Calculated properties

HSE06 hybrid DFT predicts that Zr₄Mo₄Al₃Ga (Amm2) (+2.4% biaxial strain in the (001) plane) has a volume of 18.6 Å³/atom.